Simulation summary

Q: What does DFT (PBEsol) give for a neutral Rh-on-Ni antisite in NiRhAs (P4/nmm, No. 129) (24-atom host supercell, chemical potentials taken from the elemental phases)?
A: The formation energy E_f is 0.4 eV.

Q: What does PET-OMat-S (machine-learned potential) give for a neutral Ni-on-Al antisite (next to 10 Al and 2 Ni) in NiAl5 (P2/m) (36-atom cell, Al-rich)?
A: The formation energy E_f is -0.1 eV.

Q: What does DFT (PBEsol) give for a neutral Mg-on-Zn antisite in Zn4MgO5 (I-4, No. 82) (30-atom host supercell, chemical potentials taken from the elemental phases)?
A: The formation energy E_f is -2.4 eV.

Task: estimate the DFT-LDA result for a neutral Hf vacancy in monoclinic HfO2 (P21/c) (24-atom cell, Hf-rich) (remark: doubtful: it includes the strain energy of another functional's geometry).
Answer: formation energy E_f 17.5 eV